Calculated properties

Calculations on Sc2In2SbTe3 [Imm2] with DFT (PBEsol) yield a mean atomic volume of 28.1 Å³ per atom.

With r2SCAN meta-GGA, we obtain for orthorhombic InZnPO [Pmc2_1] a mean atomic volume of 17.8 Å³ per atom.